DFT results

Formula & Case & Functional & Remark & Forward intrinsic coercive field (maximum-slope estimate from the switching path) [MV/cm] & Intrinsic E$_c$ from the steepest slope of the path (backward) [MV/cm] \\
\hline
wz-GaN:Be,Ge with 8.33% Be and 8.33% Ge as percentages of all cation sites & unstressed, one Ga$_{40}$Be$_4$Ge$_4$N$_{48}$ SQS, uniform polarity inversion across the flat-layer hexagonal state & LDA & the same calculation in r2SCAN+rVV10 missed its lab check; real films switch at far lower fields & 36.3 & 36.1 \\
ZrO$_2$ in the polar orthorhombic phase (space group Pca2_1, No. 29) with uncompensated V_O on 1.56% of O sites & (111) film, +2% biaxial, Zr$_{32}$O$_{63}$ cell, uniform reversal (polar and spacer layers interchange) & r²SCAN & the same calculation in r2SCAN+rVV10 missed its lab check; real films switch at far lower fields & 7.1 & 5.5 \\